DFT results

* Ba3Zr2SnO9 (Pmm2, orthorhombic), with the lattice vectors of Ba3Ti2SnO9: PBE effective mass of electrons 0.47 m0
* NbS2Cl2 (C2/m), -3.6% uniaxial strain along [001]: PBE (remark: doubtful) effective mass of electrons 0.84 m0
* tetragonal Ruddlesden-Popper Sr3Hf2O7 (I4/mmm), at 4.5 GPa: r²SCAN effective mass of electrons 0.50 m0
* Pb2AlBiO6 (Fm-3m, cubic), P = 4 GPa: r²SCAN effective mass of electrons 0.26 m0
* ScGa3O6 (Cm, monoclinic): PBEsol effective mass of electrons 0.29 m0
* SnGeSi2O8 (Cmm2, orthorhombic), -1% isotropic strain within the (001) plane: PBEsol effective mass of electrons 0.32 m0
* Li2MgTa2O7 (I4/mmm, tetragonal): PBEsol effective mass of electrons 0.43 m0
* Al2TaNbO8 (Pnc2, orthorhombic), -0.75% isotropic strain within the (100) plane: PBEsol (remark: doubtful) effective mass of electrons 1.27 m0
* ordered In0.25Al0.75As (P-43m, cubic), uniaxially strained by +1.5% along [001]: RPBE effective mass of electrons 0.09 m0
* PbCdSe2 (R-3m, rhombohedral), P = 1 GPa: PBEsol (remark: doubtful: the gap is so narrow that the bands may be inverted) effective mass of electrons 0.19 m0
* YAH (YAlO3), uniaxially strained by -2.4% along [1-100]: PBEsol effective mass of electrons 0.40 m0
* SnSi5C6 (Pm, monoclinic), +0.75% isotropic strain within the (001) plane: PBEsol effective mass of electrons 0.29 m0
* Mg4GeSiO8 (P3m1, trigonal), +1.6% strain along [0001], no Poisson relaxation: r²SCAN (remark: doubtful: the differences between the cells may be largely numerical noise or rounding) effective mass of electrons 0.43 m0
* LuYAl2O6 (P4/mmm, tetragonal): optB88-vdW effective mass of electrons 0.47 m0
* CdZnGeO4 (Imma, orthorhombic), +1.5% isotropic strain within the (010) plane: mBJ effective mass of electrons 0.33 m0
* Ba2Zr2Ti3O12 (R-3, rhombohedral): PBEsol effective mass of electrons 2.37 m0